First-principles data

## Sn3N4 (space group R-3m)
PBEsol results
formation energy: 0.37 eV/atom